{"compound": "β-trisilicon tetranitride", "system": "osmium on the silicon site, total spin moment of 2 μB in the -4 charge state and 1 μB in the -5 charge state, with a metastable structure in the -5 charge state", "method": "HISS", "remark": "one charge is never the lowest (negative U); the spin is unsure; an unsure charge correction", "mass-weighted atomic displacement between the relaxed -4 and -5 charge states [amu^½ Å]": 1.84, "largest atom displacement on changing charge state, -4/-5 [Å]": 0.26}
{"compound": "monoclinic hafnium dioxide", "space_group": "P21/c", "system": "carbon interstitial defect, total spin moment of 0 μB in the +4 charge state and 1 μB in the +3 charge state, with a metastable structure in the +3 charge state", "method": "DFT-HSE06", "remark": "one charge is never the lowest (negative U)", "mass-weighted atomic displacement between the relaxed +4 and +3 charge states [amu^½ Å]": 3.20, "largest atom displacement on changing charge state, +4/+3 [Å]": 0.17}
{"compound": "indium gallium zinc oxide (InGaZnO4)", "space_group": "P2/m", "system": "silicon on the gallium site complexed with an oxygen vacancy, ordered-cation cell, O site, neighbours 2 Ga + 2 Zn, d_avg = 1.99 Å, M = 1 μB (q = +2), M = 0 μB (q = +1), metastable at q = +2", "method": "DD-r2SCAN", "remark": "one charge is never the lowest (negative U); the pair isn't bound at some charges", "mass-weighted atomic displacement between the relaxed +2 and +1 charge states [amu^½ Å]": 5.13, "largest atom displacement on changing charge state, +2/+1 [Å]": 0.32}
{"compound": "sapphire (aluminium oxide)", "system": "bromine on the oxygen site, total spin moment of 1 μB in the +2 charge state and 0 μB in the +1 charge state, with a metastable structure in the +2 charge state", "method": "DFT-r2SCAN", "remark": "one charge is never the lowest (negative U); one charge would lose its carrier to a band", "mass-weighted atomic displacement between the relaxed +2 and +1 charge states [amu^½ Å]": 1.67, "largest atom displacement on changing charge state, +2/+1 [Å]": 0.13}
{"compound": "alpha-gallium mononitride", "system": "beryllium on the gallium site, N↑ − N↓ equivalent to 1 μB at q = 0 and 0 μB at q = -1", "method": "DD-r2SCAN", "remark": "this level is far from its measurements", "mass-weighted atomic displacement between the relaxed 0 and -1 charge states [amu^½ Å]": 2.85, "largest atom displacement on changing charge state, 0/-1 [Å]": 0.46}
{"compound": "diamond cubic elemental silicon", "system": "manganese substitutional, N↑ − N↓ equivalent to 3 μB at q = 0 and 4 μB at q = -1", "method": "DD-r2SCAN", "remark": "may be a broken-symmetry spin state", "mass-weighted atomic displacement between the relaxed 0 and -1 charge states [amu^½ Å]": 1.50, "largest atom displacement on changing charge state, 0/-1 [Å]": 0.09}
{"compound": "4H-carborundum", "space_group": "P63mc", "system": "iridium on the silicon site, Si(h) site, total magnetization 1 μ_B (q = 0) and 2 μ_B (q = -1)", "method": "HISS", "mass-weighted atomic displacement between the relaxed 0 and -1 charge states [amu^½ Å]": 0.74, "largest atom displacement on changing charge state, 0/-1 [Å]": 0.08}
{"compound": "low quartz (silicon(IV) oxide)", "system": "gallium on the silicon site, total spin moment of 2 μB in the +1 charge state and 1 μB in the 0 charge state, with a metastable structure in the 0 charge state", "method": "DFT-r2SCAN", "remark": "one charge would lose its carrier to a band", "mass-weighted atomic displacement between the relaxed +1 and 0 charge states [amu^½ Å]": 0.63, "largest atom displacement on changing charge state, +1/0 [Å]": 0.03}
{"compound": "wurtzite aluminium nitride", "system": "carbon interstitial defect, N↑ − N↓ equivalent to 0 μB at q = +4 and 1 μB at q = +3", "method": "HISS", "remark": "one charge is never the lowest (negative U); the same atoms are lower as another defect; an unsure charge correction", "mass-weighted atomic displacement between the relaxed +4 and +3 charge states [amu^½ Å]": 1.53, "largest atom displacement on changing charge state, +4/+3 [Å]": 0.21}
{"compound": "zinc-blende SiGe", "system": "cadmium on the silicon site, ordered-alloy cell, N↑ − N↓ equivalent to 2 μB with defect charge 0 and 1 μB with defect charge -1", "method": "DFT-r2SCAN", "remark": "the spin is unsure; less sure for a partly filled level", "mass-weighted atomic displacement between the relaxed 0 and -1 charge states [amu^½ Å]": 0.95, "largest atom displacement on changing charge state, 0/-1 [Å]": 0.04}